Simulation summary

formula; symmetry; observed; theory; remark; formation energy [eV/atom]
LaAg3Zn; Cm; -; LDA; doubtful: it includes the strain energy of another functional's geometry; -0.20
YSc3In4; I4/mmm; -; HSE06; -; -0.51
ordered Sn0.375Si0.125Ge0.5; R3m; -; PET-OMAD-S (machine-learned potential); -; 0.10
Au4Al3; I4/mmm; -; SevenNet-0 (machine-learned potential); -; -0.34
ZnAg; R-3m; ZnAg (phase not stated): formation enthalpy = -14.2 kJ/mol (298 K); PET-OMat-S (machine-learned potential); -; -0.05
K4Au4Se3S; Pm; -; WC; doubtful: it includes the strain energy of another functional's geometry; -0.68
CuIn3P2S2; P-4m2; -; LDA; -; -0.39
ordered GaAs0.75Sb0.25; I-42m; -; PET-OMat-S (machine-learned potential); -; -0.27
Ir5LiAl4; P4/mmm; -; PBEsol; -; -0.77
Zr5Zn; P4/mmm; -; PBEsol; -; -0.08
W3Mo3Ru2; P-4m2; -; PET-OMat-S (machine-learned potential); -; 0.23
HfPdCuSn; F-43m; -; RPA@r²SCAN; -; -0.47
InGa2As2Sb; Cm; -; SG4; -; -0.11
Ba4GeS5; I4; -; HSE06; doubtful: it includes the strain energy of another functional's geometry; -1.83
W3HfSe4Te4; Pmm2; -; r²SCAN; doubtful: it includes the strain energy of another functional's geometry; -0.48
LiAgSc2Se3Te; P1; -; vdW-DF-cx; -; -1.10